compound  symmetry  system  theory  remark  result
orthorhombic TaVP₂  Imm2, orthorhombic  -  r2SCAN  doubtful  near-Fermi-level density of states (DOS, window half-width ≈ 0.2 eV) 0.212 states/eV per atom
orthorhombic PdNiGeSi  Pmn2₁, orthorhombic  -  r2SCAN  -  near-Fermi-level density of states (DOS, window half-width ≈ 0.2 eV) 0.271 states/eV per atom
hexagonal Cu₃Sn(0001) slab  P6₃/mmc, hexagonal  4.2 Å slab  PBE  -  near-Fermi-level density of states (DOS, window half-width ≈ 0.2 eV) 0.509 states/eV per atom
tetragonal TiVN₂(110) slab  P4/mmm, tetragonal  8.3 Å slab  LDA  -  near-Fermi-level density of states (DOS, window half-width ≈ 0.2 eV) 0.672 states/eV per atom
trigonal NiAuCu₂In₂(112̄0) slab  P3m1, trigonal  6.6 Å slab  r2SCAN  -  near-Fermi-level density of states (DOS, window half-width ≈ 0.2 eV) 0.385 states/eV per atom
H-phase Ti₂AlC(101̄0) slab  -  8.0 Å slab  PBE  -  near-Fermi-level density of states (DOS, window half-width ≈ 0.2 eV) 0.702 states/eV per atom
orthorhombic titanium monosilicide(010) slab  Cmmm, orthorhombic  16.4 Å slab  WC  -  near-Fermi-level density of states (DOS, window half-width ≈ 0.2 eV) 0.639 states/eV per atom
ScNbS4  P2/m  sheet, 1 layer  PBE+D3(BJ)  -  near-Fermi-level density of states (DOS, window half-width ≈ 0.2 eV) 0.103 states/eV per atom
NbMo5  P2/m  -  PBE  -  near-Fermi-level density of states (DOS, window half-width ≈ 0.2 eV) 0.527 states/eV per atom; Voigt–Reuss–Hill shear modulus 107.8 GPa; Hill Young's modulus E_H 281.8 GPa; Poisson's ratio (Voigt–Reuss–Hill average) 0.308; speed of sound (longitudinal, polycrystalline) 6.282 km/s; shear sound speed (polycrystalline) 3.311 km/s
tetragonal LiCu₃(100) slab  I4/mmm, tetragonal  9.1 Å slab  WC  doubtful  near-Fermi-level density of states (DOS, window half-width ≈ 0.2 eV) 0.276 states/eV per atom
palladium  -  thin (311)-oriented layer, approximately 10 Å thick, with Cu on the outermost Pd sites  LDA  -  near-Fermi-level density of states (DOS, window half-width ≈ 0.2 eV) 1.660 states/eV per atom
tetragonal NiCuAl₂(110) slab  P4/mmm, tetragonal  6.2 Å slab  PBE  -  near-Fermi-level density of states (DOS, window half-width ≈ 0.2 eV) 0.421 states/eV per atom
MgNi2P  Pnma  (100) surface, 12.8 Å film  r2SCAN  -  near-Fermi-level density of states (DOS, window half-width ≈ 0.2 eV) 0.385 states/eV per atom
orthorhombic VTaSe₄  Cmmm, orthorhombic  -  WC  -  near-Fermi-level density of states (DOS, window half-width ≈ 0.2 eV) 0.710 states/eV per atom; spin polarization ratio near the Fermi energy 70.32 %; largest local magnetic moment (spin contribution) 1.510 μB
monoclinic Fe₂P₂S₃Se₃  Cm, monoclinic  2D sheet, thickness 1 layer  LDA  -  near-Fermi-level density of states (DOS, window half-width ≈ 0.2 eV) 0.649 states/eV per atom; spin polarization ratio near the Fermi energy -64.33 %; largest local magnetic moment (spin contribution) 3.195 μB
CoPd  R-3m  (11-20) surface, 9.2 Å film  PBEsol  -  near-Fermi-level density of states (DOS, window half-width ≈ 0.2 eV) 1.267 states/eV per atom; spin polarization ratio near the Fermi energy -70.87 %; largest local magnetic moment (spin contribution) 1.994 μB